Simulation summary

Task: estimate the transition-state theory on optB88-vdW//r²SCAN+rVV10 result for WF6 adsorbed on a full inhibitor layer of aniline (bound by aniline → C6H6N* + ½ H2; 4.5 per nm²) on TiN (100), bare (lateral cell area 1.78 nm², under 10 Pa of gas) (remark: not checked against measurements; with estimated vibrations).
Answer: log10 of the equilibrium fractional coverage of the molecular (non-dissociated) precursor state at 400 °C, ignoring its reactions -7.7

Q: What does optB88-vdW//rev-vdW-DF2 give for the reaction Al(CH3CH(CH2)CH3)2* → Al(CH3CH(CH2)CH3)* + CH3CH(CH2)CH3* on Al/Sc-terminated Al3Sc(111) (remark: the same calculation in rev-vdW-DF2 missed its lab check)?
A: The forward activation barrier from the adsorbed reactant is 0.83 eV.

Q: What does ωB97M-V//r²SCAN+rVV10 give for TiCl4 adsorbed on bare bixbyite Y2O3(111) (coverage 0.52 per nm², intact) (remark: not checked against measurements; at best metastable, as a reacted form is lower in r2SCAN+rVV10)?
A: The adsorption energy E_ads (negative = exothermic) is -3.87 eV.

Task: estimate the PBEsol result for wurtzite ZnO:Ti with 4.17% cation-site substitution and 4.17% of cation sites vacant for charge compensation (zero stress, one Zn44Ti2O48 special quasirandom structure (SQS)) (remark: the same calculation in r2SCAN+rVV10 missed its lab check).
Answer: ordinary component of the high-frequency dielectric tensor, E ⊥ c 4.88 and high-frequency relative permittivity ε∞ along c 4.95

Task: estimate the HSE06 result for ruthenium on the zinc site (Ru_Zn) in wurtzite ZnO (space group P63mc) (charge +1, spin 5/2, about C3v symmetry, nucleus: O with 3 Zn at 2.02 Å and 1 Ru at 2.05 Å, 2.05 Å from the atom with the most spin, mean of 4 alike).
Answer: ¹⁷O A-tensor eigenvalue of smallest magnitude -14.0 MHz, ¹⁷O A-tensor eigenvalue of intermediate magnitude -14.2 MHz, largest-magnitude principal value of the ¹⁷O hyperfine tensor -20.3 MHz and core spin-polarisation contribution to A_iso(¹⁷O) 6.89 MHz

Q: What does r²SCAN+rVV10 give for Hf(NEt2)4 adsorbed on bare W(110) (associative (non-dissociative) adsorption at 0.67 nm⁻²)?
A: The surface preparation energy (distortion to the adsorption geometry) is 0.54 eV, the deformation energy of the adsorbate is 2.59 eV, the adsorbate-surface interaction energy relative to the deformed fragments is -6.27 eV and the nonlocal dispersion contribution to the adsorption energy is -1.94 eV.

Q: What does r²SCAN+rVV10//rev-vdW-DF2 give for the (102) facet of Ni2Si (space group Pnma) (outer planes as cut: Ni/Ni/Si/Si at depths of 0.0/0.5/0.7/0.8 Å, axes: 5.0 × 3.7 × 7.0 Å) (remark: not checked against measurements)?
A: The vacuum work function is 4.77 eV.
Experiment gives Ni2Si (Pnma) a work function of 4.79 eV (polycrystal).

Task: estimate the PBEsol result for Dy-doped polar orthorhombic Hf0.5Zr0.5O2 (Pca2₁) with Dy on 12.5% of cation sites and charge-compensating vacancies on 3.12% of O sites (zero stress, one Hf14Zr14Dy4O62 special quasirandom structure (SQS)) (remark: not checked against measurements).
Answer: VRH bulk modulus 202 GPa and Hill average of the shear modulus, μH 85 GPa